substitutional Si on the Hf site in amorphous Hf$_{41}$Si$_{11}$N$_{48}$, averaged over sites | DFT-r2SCAN (remark: not checked against measurements; a learned potential made the glass; some hops don't start from their lowest state; sites were chosen for an easy hop of the host's atom) | migration energy for exchange with a neighbouring Hf vacancy 0.76 eV